Formula & System & Theory & Remark & Common logarithm of the rate constant of the back reaction in s⁻¹ per site, at 300 °C and unit coverages \\
\hline
elementary step Ru(CH$_{2}$C(CH)CH$_{2}$)(CO)$_{3}$* → Ru(CO)$_{3}$* + CH$_{2}$C(CH)CH$_{2}$* over the Ru(10$\bar{1}$1) slab & - & harmonic transition-state theory on r²SCAN+rVV10//rev-vdW-DF2 & the same calculation in rev-vdW-DF2 missed its lab check on barriers; a ligand is bound by another atom than usual; only an estimate, as no saddle converged & 8.4 \\
surface reaction N$_{2}$H$_{4}$(ads) + Cl(ads) → NH$_{2}$NH(ads) + HCl(ads) on Mo(110) bearing 5.3 preadsorbed Cl per nm² & 1.12 nm² cell & harmonic transition-state theory on rev-vdW-DF2 & this method missed its lab check on clean surfaces' barriers; an adsorbed state may be short-lived; the layer rearranges into a higher form than its reference, and a lower one may exist & 9.9 \\